| crystal | system | functional | mean atomic charge of Zr from Bader analysis [e] | mean atomic charge of O from Bader analysis [e] |
|---|---|---|---|---|
| polar orthorhombic (Pca21) ZrO2 | (011) film at -2% biaxial strain | r2SCAN+rVV10 | 2.69 | -1.34 |